Simulation summary

compound  symmetry  case  functional  remark  result
indium aluminum antimonide (InAl₄Sb₅)  P1  neutral missing Al atom (site 3 of 4), 30-atom host supercell  HSE06  doubtful: differences from other cells or methods may come from unequal k-meshes, smearings or other settings  cell spin magnetic moment 0.001 μ_B; highest spin magnetic moment among all atomic sites 0.000 μ_B
indium oxide bromide  Pmmn  S substituting for Br, 25% S substitution  r2SCAN  -  cell spin magnetic moment 1 μ_B; highest spin magnetic moment among all atomic sites 0.543 μ_B
CdZnSiO₄  I2₁2₁2₁  Sb substituting for Si, 1/4 substitution  PBE+D3  doubtful  cell spin magnetic moment 0.398 μ_B; highest spin magnetic moment among all atomic sites 0.068 μ_B
GeBiSb3Te7  P3m1  neutral Sb vacancy (site 2 of 3), 36-atom cell  PBEsol0  doubtful  cell spin magnetic moment 0.498 μ_B; highest spin magnetic moment among all atomic sites 0.035 μ_B
gallium aluminum nitride (GaAlN₂)  P3m1  Zn substituting for Al, 11.1% Zn substitution  PW91  doubtful: a missing or small moment may come from starting with too little spin, or none  cell spin magnetic moment 0.000 μ_B; highest spin magnetic moment among all atomic sites 0.000 μ_B
β-GaAlO3  C2/m  Pb substituting for Ga, 16.7% Pb  vdW-DF-cx  -  cell spin magnetic moment 0.903 μ_B; highest spin magnetic moment among all atomic sites 0.223 μ_B
Hf₃SSe₅  P3m1  neutral missing Se atom (site 3 of 5), 63-atom host supercell  PBE+D3(BJ)  doubtful: the moment doesn't fit the electron count, so bands are partly filled on this k-mesh  cell spin magnetic moment 0.577 μ_B; highest spin magnetic moment among all atomic sites 0.038 μ_B
W2Mo2S7Se  Cm  Sb substituting for S (site 4 of 7), 1 in 14  HSE03  doubtful  cell spin magnetic moment 0.002 μ_B; highest spin magnetic moment among all atomic sites 0.004 μ_B
YVO4  I41/amd  Cd substituting for Y, 16.7% Cd  BLYP+U  doubtful: the moment doesn't fit the electron count, so bands are partly filled on this k-mesh  cell spin magnetic moment 0.819 μ_B; highest spin magnetic moment among all atomic sites 0.066 μ_B
sinoite (disilicon dinitride oxide)  -  Cl substituting for O, 1/6 substitution  PBE+D3(BJ)  -  cell spin magnetic moment 1 μ_B; highest spin magnetic moment among all atomic sites 0.168 μ_B
PbB2GeO6  R-3  Zn substituting for B, 1 in 8  AM05  doubtful: a missing or small moment may come from starting with too little spin, or none  cell spin magnetic moment 0.000 μ_B; highest spin magnetic moment among all atomic sites 0.000 μ_B
Ga₄TeSeS₂  P3m1  neutral missing Ga atom (site 3 of 4), 32-atom host supercell  PBE+D3(BJ)  doubtful: the moment doesn't fit the electron count, so bands are partly filled on this k-mesh  cell spin magnetic moment 0.588 μ_B; highest spin magnetic moment among all atomic sites 0.036 μ_B
hafnium zirconium oxide (HfZr₃O₈)  I-42m  Ta substituting for Zr (site 1 of 2), 1/12 substitution  r2SCAN  -  cell spin magnetic moment 1 μ_B
rhombohedral BiFeO3  R3c  Sn substituting for Bi, 1 in 6  PBEsol+U  -  cell spin magnetic moment 0.997 μ_B; highest spin magnetic moment among all atomic sites 4.186 μ_B
antimony selenide iodide  Pnma  neutral antisite Se on the I sublattice, 24-atom host supercell  PBE+D3(BJ)  -  cell spin magnetic moment 0.997 μ_B; highest spin magnetic moment among all atomic sites 0.266 μ_B
Sb6SeTe8  P1  neutral Sb vacancy (site 6 of 6), 30-atom cell  PBE  doubtful  cell spin magnetic moment 0.339 μ_B; highest spin magnetic moment among all atomic sites 0.052 μ_B
molybdenum(IV) telluride  -  Sb substituting for Te in a sheet, 12.5% Sb substitution  revTPSS  doubtful: the moment doesn't fit the electron count, so bands are partly filled on this k-mesh  cell spin magnetic moment 0.714 μ_B; highest spin magnetic moment among all atomic sites 0.147 μ_B
moly disulfide  -  Fe substituting for Mo in a sheet, 8.33% Fe substitution  LDA  -  cell spin magnetic moment 1.999 μ_B; highest spin magnetic moment among all atomic sites 1.075 μ_B
calcite-type indium(III) borate  -  neutral missing In atom, 40-atom host supercell  PBE  -  cell spin magnetic moment 3 μ_B; highest spin magnetic moment among all atomic sites 0.184 μ_B
cubic SrTiO3  Pm-3m  neutral Ti vacancy, 40-atom cell  LDA  doubtful: the moment doesn't fit the electron count, so bands are partly filled on this k-mesh  cell spin magnetic moment 3.336 μ_B; highest spin magnetic moment among all atomic sites 0.353 μ_B
NaZnAs  P4/nmm  neutral Zn vacancy, 24-atom cell  PBE  doubtful  cell spin magnetic moment 0.211 μ_B; highest spin magnetic moment among all atomic sites 0.016 μ_B
magnesium zinc oxide (MgZnO₂)  P-4m2  Mn substituting for Zn, 1/8 substitution  LDA+U  -  cell spin magnetic moment 5 μ_B; highest spin magnetic moment among all atomic sites 4.438 μ_B
HfZrSi₂O₈  I-4m2  Fe substituting for Si (site 2 of 2), 25% Fe substitution  PBE+U  -  cell spin magnetic moment 4 μ_B; highest spin magnetic moment among all atomic sites 3.632 μ_B
marcasite FeS2  Pnnm  Cl substituting for S, 1 in 16  r2SCAN  -  cell spin magnetic moment 1 μ_B; highest spin magnetic moment among all atomic sites 0.295 μ_B